Simulation summary

CoPtPdCu in F-43m by MACE-MPA-0 (machine-learned potential) → formation enthalpy -0.01 eV/atom
CuAgCdSiSe2Te2 in Ama2 by WC (remark: doubtful: it includes the strain energy of another functional's geometry) → formation enthalpy -0.20 eV/atom
Hf2PtSi2 in C2/m by PET-OMat-S (machine-learned potential) → formation enthalpy -0.96 eV/atom
Au3BiTe4 in C2/m by DFT (PBEsol) → formation enthalpy -0.08 eV/atom